First-principles data

DFT-r2SCAN predicts that Sc2Zn3Ge [Fmmm] has a mean Bader effective charge QB of Sc of 1.48 e, a mean Bader effective charge QB of Zn of -0.57 e and a mean Bader effective charge QB of Ge of -1.24 e. r²SCAN+rVV10 gives La2CoN [Immm] a net spin moment of 0.0 Bohr magnetons per atom.